Calculated properties

When the recoil ejection of Ge from the surface of hydrogen-terminated germanium (100) in the 2×1 reconstruction (one H at each end of every dimer) (outward normal kick, Ge site with 4 Ge-Ge bonds to the surface, 2.72 Å down from the uppermost atom, 1.28 nm² surface cell at 0 K) is calculated with DFT (r2SCAN), the mean length of its Ge-Ge bonds to the surface (before the kick) is 2.46 Å.